First-principles data

At the HSE06+D3(BJ)//r2SCAN+rVV10 level, a single Al adatom on bare rutile TiO2(110) (remark: the same calculation in r2SCAN+rVV10 missed its lab check on metal adatoms; the adatom is metastable, as it's lower once it enters or rearranges the surface; the program warned about an electronic state; may depend on the cell and k-mesh; depends on the slab's thickness) shows an E_ads (vs. isolated atom, negative = bound) of -3.383 eV.
At the GGA-PBEsol level, the polar Pca2₁ phase of ZrO₂ with 6.25 cat.% Tm and compensating vacancies on 1.56% of O sites (cell and ions relaxed to zero stress, single Zr₃₀Tm₂O₆₃ SQS cell) shows a ⟨ε^S⟩, static relative permittivity of 26.3, a static dielectric constant for E ∥ a (long axis), clamped cell of 22.3, a constant-strain static dielectric constant, b-axis component of 28.1 and a static dielectric constant parallel to the polarization axis c at constant strain of 28.6.
At the HSE06 on r2SCAN geometries level, an In atom (neighbours O at 2.11, 2.12, 2.13, 2.15 and 2.25 Å; nearest metal Zn at 2.99 Å; 2.02 Å from the defect) at an O vacancy with one H 2.4 Å away (charge 0; as H on metal; the missing O was bonded to 2 In and 2 Zn; the metals nearest to the vacant site are In at 1.8 Å, In at 2.0 Å, In at 2.5 Å, Zn at 2.5 Å and Zn at 2.8 Å) in amorphous 5:1:6 indium-gallium-zinc oxide (remark: not checked against measurements; a learned potential made the glass; it may ionize in a larger cell; this method's Ga and In couplings were 30 to 70% too small in two measured radicals; the isotropic part lacks core polarization; this form is never the stable one in HSE06) shows an isotropic hyperfine constant A_iso of ¹¹⁵In of 832 MHz, a principal value of A(¹¹⁵In) with the smallest magnitude of 789 MHz, a principal value of A(¹¹⁵In) with the second-largest magnitude of 792 MHz and a principal hyperfine parameter A_ii of ¹¹⁵In (largest in magnitude) of 915 MHz.
At the r2SCAN+rVV10 level, SiMe3(NMe2) adsorbed on graphite(0001) (molecular adsorption, coverage 0.77 nm⁻²) shows a nearest nonbonded approach of adsorbate H to surface C of 2.72 Å.
According to RPBE on r2SCAN geometries, Os migration by the vacancy mechanism in NiSi2 (Fm-3m) (on Ni's site, paired with a vacancy of Ni) (remark: not checked against measurements) has a binding energy of the solute–vacancy pair (positive values mean binding) of 0.03 eV.
At the PBEsol ΔSCF on r2SCAN+rVV10 geometries level, a C atom (bonded to 3 H and N; one of 3 alike) of intact adsorbed AlH3(NMe3) on clean Cu(111) (surface concentration Γ = 1.14 nm⁻²) (remark: not checked against measurements; at best metastable, as a reacted form is lower; the hole is probably overscreened in this small cell; a charge-transfer final state, so the main line may lie higher) shows a core-level C 1s binding-energy shift (relative to C bonded to 3 H and N in gaseous AlH3(NMe3), after adding the adsorbate-free surface's work function) of -0.14 eV.
At the r²SCAN level, an O atom (bonded to 2 In and 1 Ga; 2.51 Å from the defect) at an O vacancy (charge 0; the missing O was bonded to 1 In and 2 Ga; nearest metals Ga at 1.5 Å, Ga at 1.7 Å, In at 2.3 Å, In at 3.5 Å and In at 3.6 Å) in In-Ga-O in the amorphous phase (In:Ga at. ratio 1:1) (remark: not checked against measurements; a learned potential made the glass; with the core hole its sign may differ) shows an O 1s binding energy shift without final-state effects, relative to the O average in the defect-free film of -0.37 eV and an initial-state ΔBE(O 1s) vs. the same atom without the defect of 0.16 eV.
According to ωB97M-V//ωB97X-D3(BJ), the gas-phase ion-pair formation e⁻ + MoOCl(NMe2) → MoOCl⁻ + NMe2⁺ (rearranged) + e⁻ (remark: not checked against measurements; a ground state's spin is unsure) has a 0 K thermochemical limit for the reaction of 7.53 eV.
According to HSE, a defect pair of a Ga substitutional on Al and an Al monovacancy in wurtzite AlN (total magnetic moment 3 μB for q = 0 and 2 μB for q = -1) has an acceptor ionization energy (0/-) of 1.99 eV and a trap depth E_c − E_t (0/-) of 3.60 eV.
At the G0W0@ωB97X-D3(BJ)//ωB97X-D3(BJ) level, gaseous Ta(CH2Ph)Cl4 (name: (benzyl)tetrachlorotantalum) (remark: not checked against measurements) shows a binding energy of occupied level 13 counted down from the HOMO, degenerate levels counted once of 13.3 eV, a binding energy of occupied level 14 counted down from the HOMO, degenerate levels counted once of 13.3 eV, a binding energy of occupied level 15 counted down from the HOMO, degenerate levels counted once of 13.8 eV, a binding energy of occupied level 16 counted down from the HOMO, degenerate levels counted once of 14.2 eV, a binding energy of occupied level 17 counted down from the HOMO, degenerate levels counted once of 14.4 eV and a binding energy of occupied level 18 counted down from the HOMO, degenerate levels counted once of 14.7 eV.
At the rev-vdW-DF2 level, the band of the antisymmetric Mo-F stretch of F bonded to Hf and Mo (one mode per cell) at the reacting site after the step MoF6 → MoF5* + F* on clean (-111) facet of m-HfO₂ (cell area 1.3 nm²) (remark: such values missed their lab check in r2SCAN+rVV10; other bonds also changed, which the equation doesn't show; the product may have lower forms; less sure, as it couples to atoms that were held) shows a ν̃_harm of 392 cm⁻¹.
At the LDA on r2SCAN+rVV10 geometries level, a free-standing (100) slab of tetragonal (P42/nmc) Hf₀.₅Zr₀.₅O₂ with 8 cation layers (indexed using lattice parameters 3.6, 3.6 and 5.2 Å, alternating planes of hafnium and zirconium, uptake of 1 HF per 37 Å² cell on each face) (remark: not checked against measurements; it may have no barrier to the lower form; sensitive to the arrangement of H; only metastable) shows an absolute value of the vacuum-level discontinuity across the film of 0.00 eV.